Calculated properties

RhIrIn2 (space group P4/mmm, no. 123) / r2SCAN / colour CIELAB (L*) 75 / colour CIELAB (a*) 0.00 / colour CIELAB (b*) 6 / colour CIELAB (C*) 6
C14 Laves phase ThTc2 / r2SCAN / volume 19.3 Å³ per atom
wurtz-kesterite Li2CoSnS4 / r2SCAN / electrons per atom (filled shells, Co 3d) 7.4 / band centre from the valence band top (filled shells, Co 3d) -2.18 eV / electrons per atom (filled shells, Sn 5s) 1.2 / band centre from the valence band top (filled shells, Sn 5s) -8.37 eV / electrons per atom (filled shells, Sn 5p) 2.0 / electrons per atom (filled shells, S 3p) 4.9
Pd15InBi4 (space group P4/mmm, no. 123) / r2SCAN / electrons per atom (filled shells, Bi 6s) 1.7 / band centre from the Fermi level (filled shells, Bi 6s) -11.54 eV / electrons per atom (filled shells, Bi 6p) 2.9 / band centre from the Fermi level (filled shells, Bi 6p) -4.77 eV
LaAg9Zn3 (space group C2/m, no. 12) / r2SCAN / electrons per atom (filled shells, La 5d) 2.4 / band centre from the Fermi level (filled shells, La 5d) -2.33 eV / electrons per atom (filled shells, La 4f) 0.2 / band centre from the Fermi level (filled shells, La 4f) -2.23 eV / electrons per atom (filled shells, Ag 4d) 9.8 / band centre from the Fermi level (filled shells, Ag 4d) -5.00 eV
Hf2SeS2 (space group Immm, no. 71) / r2SCAN (remark: metallic, and in good metals electrons carry most of the heat) / bulk over shear modulus 1.58 / longitudinal sound speed 4.47 km/s / transverse sound speed 2.62 km/s / mean sound speed 2.90 km/s / Debye temperature 315 K / minimum lattice thermal conductivity 0.71 W/(m K)
Ca4P2Te (space group Fd-3m, no. 227) / r2SCAN+rVV10 / electrons per atom (filled shells, P 3p) 5.0 / band centre from the valence band top (filled shells, P 3p) -0.66 eV / electrons per atom (filled shells, Te 5s) 1.8 / band centre from the valence band top (filled shells, Te 5s) -9.88 eV / electrons per atom (filled shells, Te 5p) 5.4 / band centre from the valence band top (filled shells, Te 5p) -1.43 eV
FeH2Br5 (space group P21/m, no. 11) / r2SCAN+U+rVV10 / distance to the next valence band of its spin 0.00 eV
TiAuIn (space group P63/mmc) / r2SCAN / nearest neighbours (Ti–Au) 2.67 Å / nearest neighbours (In–In) 2.99 Å
Ca4Ag5Zn2 (space group P2/m) / r2SCAN / unscreened plasma energy of free electrons 4.79 eV / least unscreened plasma energy over polarisations 4.22 eV / lowest plasmon 9.48 eV / plasmonic quality −ε1/ε2 at 633 nm 1.1 / sunlight absorbed by an opaque piece 26 % / daylight through a 10 nm film 40 %
ordered CsGa0.5Al0.5Se2 (space group C2, no. 5) / r2SCAN+rVV10 / energy above hull 14 meV/atom / cohesive energy 3.66 eV/atom / density 4.23 g/cm³
Rb3Ce3ZrS8 (space group R-3m) / r2SCAN+rVV10 / magnetisation 0.026 T
Pt2NiSi (space group Fmmm, no. 69) / r2SCAN / permittivity at 633 nm (ε1) 0.26 / permittivity at 633 nm (ε2) 30
Ca2IrGa (space group R3m, no. 160) / r2SCAN+rVV10 / wavelength (dip in reflectance) 650 nm / reflectance (dip in reflectance) 41 %
Ba3S4I2 (space group C2/c) / r2SCAN / r2SCAN gap without the coupling 2.49 eV
Sc2Co3Al (space group P63/mmc, no. 194) / r2SCAN / states at the Fermi level 0.71 per eV per atom